ωB97M-V/SMD//B3LYP-D4 run on first intermediate in the aqueous cleavage of the Si-As bond of SiF3-AsH2 (a cluster model of arsenic-doped silicon) by OH⁻, 3 further explicit waters, etchant at 1 mol/L, associative path; at this point: adduct finished: Si-As WBO (bond to leaving group) = 0.88, IAO partial charge of the central Si = 1.72 e, q_IAO(leaving As) = -0.17 e, Wiberg bond index of the newly formed Si–O bond = 0.68
ωB97M-V/SMD//B3LYP-D4 run on second transition state in the aqueous cleavage of the Si-As bond of SiH2(OH)-AsH2 (a cluster model of arsenic-doped silicon) by water (helped by H3PO4), 3 further explicit waters, etchant at 1 mol/L, direct path with no adduct; at this point: Si-O forms, Si-As breaks and H transfer finished: Si-As WBO (bond to leaving group) = 0.77, IAO partial charge of the central Si = 1.07 e, q_IAO(leaving As) = 0.45 e, forming-bond Si–O Wiberg index = 0.04